FeRhAg in P4/nmm was studied in MACE-MPA-0 (machine-learned potential) (remark: not the ground state), where its shear modulus (VRH average) equals 49.40 GPa, its aggregate Young's modulus Y (VRH) equals 131.4 GPa, its elastic stiffness c11 equals 218.2 GPa, its elastic stiffness c12 equals 55.82 GPa, its elastic stiffness c13 equals 111.4 GPa and its elastic stiffness c33 equals 163.0 GPa.
Ag2HgGeSeTe3 in Aem2 (Cm ordered phase, 42% dissimilar pairs) was studied in PET-OMat-S (machine-learned potential), where its shear modulus (VRH average) equals 12.93 GPa, its aggregate Young's modulus Y (VRH) equals 34.90 GPa, its highest phonon frequency at q = 0 for the cell used in the calculation equals 226.2 cm^-1, its E − E(Cm order, 50% unlike pairs) equals 0.585 meV per atom, its ν_VRH equals 0.349 and its isotropic aggregate V_P equals 3.001 km/s.
Within SevenNet-0 (machine-learned potential), BaZrHf2O7 in C2 is found to have a shear modulus (VRH average) of 41.65 GPa, an aggregate Young's modulus Y (VRH) of 112.4 GPa, a ν_VRH of 0.349, an isotropic aggregate V_P of 4.845 km/s, a speed of sound (shear waves, polycrystal) of 2.331 km/s and a Debye characteristic temperature from elastic data of 325.8 K.
Within PET-OMat-S (machine-learned potential), TaRhNi4 in F-43m is found to have a shear modulus (VRH average) of 111.8 GPa, an aggregate Young's modulus Y (VRH) of 289.7 GPa, an elastic stiffness c11 of 378.5 GPa, an elastic stiffness c12 of 164.2 GPa, an elastic stiffness c44 of 115.1 GPa and a ν_VRH of 0.295.
IrPtAg3Al5 in P4mm was studied in MACE-MPA-0 (machine-learned potential), where its shear modulus (VRH average) equals 26.61 GPa, its aggregate Young's modulus Y (VRH) equals 73.50 GPa, its elastic stiffness c11 equals 162.0 GPa, its elastic stiffness c12 equals 77.82 GPa, its elastic stiffness c13 equals 88.55 GPa and its elastic stiffness c33 equals 110.5 GPa.
Within SevenNet-0 (machine-learned potential), NbMoIr2Co4 in Amm2 is found to have a shear modulus (VRH average) of 49.67 GPa, an aggregate Young's modulus Y (VRH) of 138.7 GPa, a ν_VRH of 0.397, an isotropic aggregate V_P of 4.748 km/s, a speed of sound (shear waves, polycrystal) of 1.966 km/s and a Debye characteristic temperature from elastic data of 281.2 K.
Within GFN1-xTB (tight binding), AlGa3N4 in Pmm2 is found to have a shear modulus (VRH average) of 53.74 GPa, an aggregate Young's modulus Y (VRH) of 136.2 GPa, a ν_VRH of 0.267, a theoretical Vickers hardness (H_v, empirical model) of 8.114 GPa, an isotropic aggregate V_P of 5.965 km/s and a speed of sound (shear waves, polycrystal) of 3.363 km/s.
FeCo3Ni12 in P4/mmm was studied in MACE-MPA-0 (machine-learned potential), where its shear modulus (VRH average) equals 106.8 GPa, its aggregate Young's modulus Y (VRH) equals 275.4 GPa, its elastic stiffness c11 equals 312.1 GPa, its elastic stiffness c12 equals 170.0 GPa, its elastic stiffness c13 equals 171.0 GPa and its elastic stiffness c33 equals 313.7 GPa.